Calculated properties

VFeRhPt (space group Pmmm, #47) was studied in r2SCAN, where its log moment slope with log volume equals 1.14 and its hydrostatic bulk modulus equals 216 GPa.
Within r2SCAN, TaRh2 (space group Pnma, #62) is found to have an elastic constant (C11) of 410 GPa, an elastic constant (C12) of 218 GPa, an elastic constant (C13) of 171 GPa, an elastic constant (C22) of 285 GPa, an elastic constant (C23) of 220 GPa and an elastic constant (C33) of 402 GPa.
Na3LiCe3S8 (space group R-3m, #166) was studied in r²SCAN + SOC, where its valence spin splitting equals 0.00 meV, its valence spin splitting coefficient α equals 0.00 eV Å, its conduction spin splitting equals 0.00 meV and its conduction spin splitting coefficient α equals 0.00 eV Å.
juangodoyite Na2Cu(CO3)2 was studied in r²SCAN + SOC, where its orbital moments (spins along b, Cu) equals 0.024 μB and its orbital moments (spins along [0.54 0 1], Cu) equals 0.025 μB.
C4H6CoO6 (space group P21/c, #14) was studied in r²SCAN+U+rVV10, where its largest spin moment within a sphere equals 2.61 μB, its mean spin splitting in the top 1 eV of filled states equals 0.019 eV, its mean spin splitting in the bottom 1 eV of empty states equals 0.004 eV and its best other order less best altermagnet equals -0.1 meV per magnetic atom.
Sm3Os (space group Pnma, #62) was studied in r2SCAN, where its states at the Fermi level equals 0.74 per eV per atom.
Within r²SCAN+rVV10, Fr2HgPdCl6 (space group I4/mmm, #139) is found to have a mean Bader charge (Fr) of 0.89 e, a mean Bader charge (Hg) of 0.86 e, a mean Bader charge (Pd) of 0.72 e and a mean Bader charge (Cl) of -0.56 e.
C8H6N2S6 (space group P21/c, #14) was studied in HSE06, where its theoretical band gap equals 1.05 eV.
Within r2SCAN, Ni4Pt7 (space group P-1, #2) is found to have a mean Bader basin volume (Ni) of 10.3 Å³ and a mean Bader basin volume (Pt) of 16.0 Å³.
Within r²SCAN+rVV10, C6H6Au2N4Sn (space group C2/c, #15) is found to have a hole mass (along c) of 0.23 m_e, a hole mass (normal to the bc plane) of 13 m_e and a hole mass (along b) of 34 m_e.
TaAl2 (space group Pnma, #62) was studied in r2SCAN, where its resistivity times mean free path along worst axis equals 21.5 ×10⁻¹⁶ Ω m².
Within HSE06, PbGa2Br4 (space group Cmmm, #65) is found to have a theoretical band gap of 1.82 eV.
Within r2SCAN, MgAg8Sn2 (space group Immm) is found to have a states at the Fermi level of 0.31 per eV per atom.
ZrMoC2 (space group R-3m, #166) was studied in r2SCAN, where its elastic constant (C11) equals 540 GPa, its elastic constant (C12) equals 155 GPa, its elastic constant (C13) equals 167 GPa, its elastic constant (C33) equals 541 GPa, its elastic constant (C44) equals 223 GPa and its elastic constant (C14) equals 34.4 GPa.
Sn-119 Moessbauer spectrometry of Ba2CaSnS4 (space group P2/m, #10) was studied in r²SCAN+rVV10, where its isomer shift against CaSnO3 or SnO2 (Sn) equals 4.08 mm/s, its quadrupole splitting (Sn) equals -0.03 mm/s, its field gradient Vzz (Sn) equals 0.30 ×10²¹ V/m² and its field gradient's asymmetry (Sn) equals 0.59.
Within r2SCAN, SrDyIO6 (space group P-31c, #163) is found to have a distance to the next valence band of 0.00 eV.